At the DD-RSH-CAM level, magnesium substituting for titanium (Mg_{Ti}) in rutile titania [P42/mnm, tetragonal] shows a displacement of Mg from the lattice site in charge state 0 of 0.19 angstrom.
According to r²SCAN+rVV10, a (111)-oriented SrZrO3/BaZrO3 perovskite superlattice (3 and 1 cation planes in turn, stress-free, space group P21) (remark: not checked against measurements) has an effective coordination number (ECoN) of Ba of 10.2, a maximum barium offset with respect to its site in the ideal structure of 0.06 angstrom, an average Zr–ligand bond length of 2.098 angstrom, a shortest Zr bond length of 2.086 angstrom, an effective coordination number (ECoN) of Zr of 6 and a maximum zirconium offset with respect to its site in the ideal structure of 0.04 angstrom.
At the r2SCAN level, an ordered substitutional alloy with Be occupying 1/16 of the Ge sites in Ge (germanium) [Fd-3m, cubic] (neutral Ge15Be cell of symmetry F-43m, in shear on (111) along [11-2], other stresses relaxed) shows a Ge-Be bond length (most elongated bond of this type) under a shear strain of 38.5% of 2.441 angstrom and a Ge-Be bond length (most elongated bond of this type) under a shear strain of 42% of 2.490 angstrom.
According to DD-PBE0 on HSE06 geometries, Ta on Hf's site next to interstitial H in monoclinic HfO2 [P21/c] (charge +1, spin 1/2, about C1 symmetry, nucleus: Hf with 7 O at 2.04 to 2.24 Å, 3.53 Å from the atom with the most spin) (remark: hardly checked against measurements for such a metal; this charge is never the stable one; the isotropic part lacks core polarization) has an isotropic hyperfine coupling constant of ¹⁷⁷Hf of 14.2 MHz and a dipolar ¹⁷⁷Hf hyperfine coupling constant T (A∥ = a_iso + 2T) of -0.48 MHz.
According to r²SCAN+rVV10, the reaction P=O + H2 → P(H)-OH of one molecule with one P=O bond in amorphous Si28B6P4O75 (BPSG, 3 B : 2 P : 14 Si) (at one 1.45 Å bond picked as typical, with the attacked P bonded to O at 1.45, O at 1.56, O at 1.56 and O at 1.58 Å, and the double bond's O to 1 P) (remark: the glass is a bond-switching model) has a calculated electronic gap of the cell at k = 0 before the gas molecule enters of 5.71 eV, a calculated Γ–Γ gap of the periodic cell at the reactant-complex geometry of 5.80 eV, a calculated E_g (Γ point, TS) of 4.29 eV and a calculated Γ–Γ gap of the periodic cell in the product configuration of 5.79 eV.
According to r²SCAN+rVV10, single Cd atom on suspended single-layer 1T-TiS2 with one V_S in the top face (remark: not checked against measurements) has a crossing barrier from the upper face to the lower face, with the landed adatom as initial state of 2.43 eV and a penetration barrier from below, relative to the landing site of 1.83 eV.
At the HSE06 on r²SCAN geometries level, an O atom (bonded to 1 In, 1 Ga and 1 Zn; 3.28 Å from the defect) at an O vacancy holding one H (charge -1; as H on metal; the missing O was bonded to 2 In, 1 Ga and 1 Zn; nearest metals In at 1.8 Å, Zn at 1.9 Å, Ga at 2.3 Å, In at 2.6 Å and Zn at 3.0 Å) in amorphous-phase InGaZnO4 (remark: such values missed their lab check; a learned potential made the glass; it may ionize in a larger cell; metals trap two of the electrons, and in HSE06 such forms are almost never as stable as charge +1) shows a C_Q(¹⁷O) of 4.29 MHz.
At the transition-state theory on HSE06-D3(BJ)//r²SCAN+rVV10 with a ωB97M-V cluster correction level, the reaction O-H* + O-Si(OH)3* → (O)2Si(OH)2* + H2O (condensation; following O-H* + SiCl4 → O-SiCl3* + HCl and then O-SiCl3* + H2O → O-SiCl2(OH)* + HCl and then O-SiCl2(OH)* + H2O → O-SiCl(OH)2* + HCl and then O-SiCl(OH)2* + H2O → O-Si(OH)3* + HCl; the grafted Si is bonded to one O of the surface) on amorphous SiO2 with 4.1 OH per nm² (1.45 nm² cell) (remark: not checked against measurements; one patch of a glass that a learned potential made; this method's largest rise lies between other states) shows a barrier-crossing rate constant at 100 °C expressed as log10(k/s⁻¹) of -2.6, a barrier-crossing rate constant at 200 °C expressed as log10(k/s⁻¹) of 0.4, a barrier-crossing rate constant at 300 °C expressed as log10(k/s⁻¹) of 2.4 and a barrier-crossing rate constant at 400 °C expressed as log10(k/s⁻¹) of 3.8.
According to r²SCAN-D4//ωB97X-D3(BJ), the gas-phase reaction RuCp2 + Si(OCH3)(OSiH3)3 → Ru(CH3O)Cp + Si(OSiH3)3(cyclo[CHCHCHCHCH]) (second reactant: a molecular model of a methoxy group; surface modeled: silica) (remark: not checked against measurements) has a ΔH_rxn at 298 K of 324.2 kJ mol⁻¹.
According to PBEsol ΔSCF on r²SCAN geometries, La on Zr's site next to Si on Hf's site in HfZrO4 [Pc] (polar orthorhombic phase, Hf and Zr in alternate (001) planes, charge -1, atom: O with 1 Si at 1.65 Å, 1 Zr at 2.19 Å and 1 La at 2.40 Å, 1.7 Å from the defect) (remark: such values missed their lab check) has an O 1s XPS chemical shift vs. the equivalent site in the defect-free crystal of 0.36 eV and an O 1s BE shift referenced to the mean over O sites in the pristine host of 0.14 eV.
According to LAK on r²SCAN geometries, an O atom (bonded to 1 Ga and 2 Zn; 2.67 Å from the defect) at an O vacancy holding one H (charge +1; as H on metal; the missing O was bonded to 2 In and 1 Ga; nearest metals Ga at 1.9 Å, In at 1.9 Å, In at 2.5 Å, Ga at 2.9 Å and Zn at 3.0 Å) in amorphous In-Ga-Zn-O (In:Ga:Zn = 2:3:1) (remark: such values missed their lab check; a learned potential made the glass) has a C_Q(¹⁷O) of 5.34 MHz.
According to rev-vdW-DF2, surface decomposition of MoO2Br2* to MoO2Br* + Br* on the Si termination of Mo5Si3(110) (remark: the barrier may be too low, as DFT didn't follow the whole path; it probably has a faster way to split) has a Mo-Br bond length in the transition state (breaking bond) of 3.34 angstrom, a rigid-slab imaginary frequency at the first-order saddle point, given as a positive number of 24 1/cm, a net atomic Bader charges summed over the adsorbate in the transition state of -1.93 e and a ΔE_ZPE‡ for the forward reaction of -0.04 eV.
At the HSE06 level, a boron–hafnium defect pair (B_{Al}–Hf_{Al}) in 2H-aluminum nitride (charge 0, spin 1/2, about C1 symmetry, nucleus: N with 4 Al at 1.89 to 1.92 Å, 3.54 Å from the atom with the most spin) shows a principal component of A(¹⁴N) with the smallest absolute value of 20.7 MHz, a nitrogen-14 hyperfine interaction tensor eigenvalue with the middle absolute value of 20.8 MHz, a principal ¹⁴N hyperfine coupling constant of largest magnitude of 24.4 MHz and a core spin-polarisation contribution to the ¹⁴N Fermi contact term of -0.69 MHz.
According to r²SCAN with HSE06 band edges, manganese substituting for niobium (Mn_{Nb}) in ferroelectric LN [R3c, rhombohedral] (remark: such peaks were too low in GaN; this method missed its lab check on levels) has a photoluminescence peak energy for radiative recombination of a valence-band hole with the defect in charge state -2 of 2.35 eV.
At the r²SCAN with semicore states level, a Zn atom (bonded to 4 O at 1.84 to 2.06 Å) in indium zinc oxide (amorphous, 1 In per 1 Zn) (defect-free, quenched sample 5) (remark: such values missed their lab check; a learned potential made the glass) shows a ⁶⁷Zn quadrupole coupling C_Q (eQV_zz/h) of -28.2 MHz.
At the PBE0-D3(BJ)/SMD//B3LYP-D4 with no outer waters level, the aqueous conversion of [Cu(C6H5N3)2(H2O)]⁺ (T-shaped, singlet, ligand bound by 2 ring N, protonated at ring N ×2) to [Cu(C6H5N3)2]⁺ (linear, singlet, ligand bound by 2 ring N, protonated at ring N ×2) (balanced by liquid water; ligand, in any protonation state: benzotriazole) (remark: not checked against measurements) shows a standard Gibbs energy change at 25 °C of -7.0 kJ mol⁻¹.
At the RPBE//rev-vdW-DF2 level, CH2CCHNCH2* → CH2CCHNCH* + H* on θ-CuAl2(101) (Al/Cu-terminated) (remark: not checked against measurements) shows an energy change of the surface reaction, each species adsorbed on its own of 0.49 eV.
According to HISS, a zinc–vacancy defect pair (Zn_{Ga}–Va_{As}) in cubic gallium(III) arsenide (net spin 1 μB at charge +1 and 0 μB at charge 0, in a metastable form at charge 0) (remark: one charge is never the lowest (negative U); other motions may carry the capture; one vibration describes it poorly; from an extrapolated curve; such barriers missed their lab check, and real ones can be far lower) has a nonradiative electron capture barrier in the Marcus approximation, charge state +1 before capture of 0.09 eV.
At the RPBE level, a Σ7 (321)[-111] symmetric tilt boundary in fcc Au doped substitutionally with K (one K atom per 0.32 nm² of boundary, pulled along its normal at 0 K with the lateral lattice held, 44-site bicrystal 5.1 Å across at its narrowest with boundaries 12 Å apart) (remark: not checked against measurements; the boundary with K gave way in part first, so it may depend much on the loading steps) shows a change in ideal tensile strength (ITS) with respect to the undoped grain boundary of -35.9 %.
According to r²SCAN-D4//ωB97X-D3(BJ), the product complex of the gas-phase ligand exchange SiF4 + AlI3 → SiF3I + AlFI2 (singlet) (remark: not checked against measurements) has a relative enthalpy ΔH at 298 K (isolated reactants taken as zero) of 8.7 kJ mol⁻¹.
According to r²SCAN+rVV10, the etch step (*Si)3Si(OH) + HF(g) + H2O(g) → (*Si)2SiF(OH) + *SiH + H2O(g) (HF breaking the Si-Si back bond, with H2O as the proton's relay) on silicon (111) with a full monolayer of OH, one on each top-layer atom (1.15 nm² cell) (remark: not checked against measurements) has a co-adsorption energy of the two reactant molecules (negative if bound) of -1.79 eV, a relative energy of the separated products (separated reactants = 0) of -0.85 eV, a relative energy of the adsorbed product state (separated reactants = 0) of -1.44 eV and a desorption energy of the gas-phase product of 0.59 eV.
At the r2SCAN level, a Si dangling bond (backed by three Si) near the interface of SiO2 on Si(001) (model 3) (0.8 Å into the Si from interface 2, total charge 0, reaction: Si• + H2O → Si-OH + H) (remark: one path at one site in one model; the bonds that change differ from those named; the released atom ends up bonded, not free; an end point may not be fully relaxed; the reactants have a lower arrangement; not checked against measurements) shows a relative energy of the initial state (zero: separated neutral dangling bond and H2O gas molecule) of -0.08 eV.
At the r2SCAN level, an ordered alloy with Mo on 1 of 16 Ru sites in Ru [P63/mmc] (neutral Ru15Mo cell of symmetry P-6m2, in tension along [0001], other stresses relaxed) shows a volume change at 1% tensile strain of 0.5 %, a volume change at 2.5% tensile strain of 1.4 %, a volume change at 5% tensile strain of 2.9 %, a volume change at 7.5% tensile strain of 4.6 %, a volume change at 8.8% tensile strain of 5.4 % and a volume change at 10% tensile strain of 6.3 %.
At the RPBE on r²SCAN geometries level, amorphous Ni50Zr50 with one Ni atom replaced by Ag (mean over sites) (remark: not checked against measurements; a learned potential made the glass; only 1 site gave a value; sites were chosen for an easy hop of the host's atom) shows a binding energy to a neighboring Ni vacancy (positive = attractive) of -0.16 eV and a migration energy for exchange with a neighbouring Ni vacancy of 0.22 eV.
According to PBEsol, tantalum atoms randomly occupying tungsten lattice sites in WC (tungsten carbide) [P-6m2, hexagonal] (11.8 per 100 lattice sites, or 24% of the W sites) has a typical nearest-neighbor distance d(Ta–Ta) of 2.89 angstrom, a typical separation of Ta from its nearest W neighbour of 2.84 angstrom, a typical separation of Ta from its nearest C neighbour of 2.21 angstrom, a typical nearest-neighbor distance d(W–W) of 2.84 angstrom, a typical separation of W from its nearest C neighbour of 2.18 angstrom and a typical nearest-neighbor distance d(C–C) of 2.81 angstrom.
At the r²SCAN+rVV10 level, wurtzite GaN with Lu on 33.3% of the cation sites ((0001) film at -3% biaxial strain, one quasi-random Ga32Lu16N48 cell, uniform polarization reversal through the layered hexagonal structure) (remark: this method missed its lab check; real films switch at far lower fields) shows an intrinsic coercive field from max. dE/dP along the path, forward switching of 44.0 MV/cm and an ideal coercive field from the steepest point of the switching energy profile, backward of 46.0 MV/cm.
According to rev-vdW-DF2, solid Ti2(C7H12N3)4(NtBu)2 (C7H12N3 has SMILES C1CN=C2[N-]CCCN2C1) (molecular crystal, space group Pbca, 4 formula units per primitive cell) has a mean bond length ⟨d(Ti–N)⟩ of 2.138 angstrom, a mean bond length ⟨d(Ti–C)⟩ of 2.624 angstrom, an average Ti-Ti separation across bridges of 3.470 angstrom, a shortest intermolecular carbon–hydrogen contact distance of 2.61 angstrom, a shortest intermolecular nitrogen–hydrogen contact distance of 2.55 angstrom and a closest intermolecular H···H contact of 2.16 angstrom.
According to HSE06 on r²SCAN+rVV10 geometries, scandium-doped Hf0.25Zr0.75O2 in the polar Pca2_1 phase, Sc on 12.5% of cation sites with compensating V_O on 3.12% of O sites (stress-free, one quasi-random Zr21Hf7Sc4O62 cell, uniform polarization reversal through the tetragonal structure) (remark: not checked against measurements; probably an upper bound) has a switching barrier E_b of 15.1 meV per formula unit.
At the r²SCAN on r²SCAN+rVV10 geometries level, a substrate-free alpha-Ga2O3 film (R-3c corundum) with (10-10) orientation and 10 layers of cations (indexed on a 5.0 × 5.0 × 13.4 Å cell, with 7 H2O taken up on each face per 67 Å² cell) (remark: the same calculation in r2SCAN+rVV10 missed its lab check) shows a surface energy per unit area (mean of both faces, relative to the crystal and free H2O at 0 K) of -0.48 J m⁻² and an adsorption energy per H2O relative to the bare film (negative if favorable) of -1.347 eV.
At the rev-vdW-DF2 level, the reaction RuF4* → RuF3* + F* on Al-terminated RuAl(100) precovered with 7.4 C per nm² (1.07 nm² cell) (remark: this method missed its lab check on clean surfaces' barriers; the surface itself rearranges; the layer rearranges into a lower form than its reference; the layer has a lower arrangement that the search missed; counts from the reactant's rearranged layer; the search may have missed a lower arrangement of the layer; further bonds break past the saddle) shows a forward activation barrier from the adsorbed reactant of 0.35 eV.
According to rev-vdW-DF2 with spin-orbit coupling, a bilayer of GaSe-type Ga2SSe (Se-Ga-Ga-S from the bottom) on SnS2 in AbC BccB stacking (sites lettered from the bottom, anions in capitals, strained to a common lattice) (remark: not checked against measurements) has a valence band maximum with respect to the top-side vacuum level, at 0.25 of the Γ→K distance of -6.232 eV, a layer 1 contribution to the VBM (layers counted from the bottom) of 8 %, a layer 2 contribution to the VBM (layers counted from the bottom) of 92 %, an E_CBM(M) − E_vac (top side) of -5.638 eV, a layer 1 contribution to the CBM (layers counted from the bottom) of 97 % and a layer 2 contribution to the CBM (layers counted from the bottom) of 3 %.
At the collision-limit rate theory on PBE0-D3(BJ)//ωB97X-D3(BJ) level, the gas-phase protolysis Rh(acac)(cod) + (CH3)3CNH2 → Rh((CH3)3CNH)(cod) + Hacac (Hacac: acetylacetone (enol), acac: acetylacetonate, cod: 1,5-cyclooctadiene) (remark: the same calculation in ωB97M-V missed its lab check on rates; no saddle was found, and the real rate may be far lower) shows a common logarithm of an upper bound on the second-order rate coefficient in cm³ molecule⁻¹ s⁻¹ at 100 °C in the infinite-pressure limit of -29.0, a common logarithm of an upper bound on the second-order rate coefficient in cm³ molecule⁻¹ s⁻¹ at 200 °C in the infinite-pressure limit of -24.7, a common logarithm of an upper bound on the second-order rate coefficient in cm³ molecule⁻¹ s⁻¹ at 300 °C in the infinite-pressure limit of -21.9 and a common logarithm of an upper bound on the second-order rate coefficient in cm³ molecule⁻¹ s⁻¹ at 400 °C in the infinite-pressure limit of -20.0.